formula & system & method & remark & result \\
\hline
W_2 on clean Si(100)-p(2×2) with buckled dimers & most stable 3D or vertical isomer & r²SCAN+rVV10 & may include a change of the surface itself; an atom lies within the surface & shortest W-W distance within the cluster 2.26 Å; shortest distance to a surface Si atom 2.56 Å; net Bader charge on the cluster 0.74 e; net Hirshfeld spin moment on the cluster 1.4 μB; adhesion energy against the free cluster frozen in this shape (positive if bound) 6.92 eV \\
W_5/ML-WS2 (ML = monolayer) & minimum-energy surface-parallel geometry & r²SCAN+rVV10 & - & shortest W-W distance within the cluster 2.30 Å; shortest distance to a surface S atom 2.34 Å; net Bader charge on the cluster 1.26 e; net Hirshfeld spin moment on the cluster 0.4 μB; adhesion energy against the free cluster frozen in this shape (positive if bound) 4.85 eV \\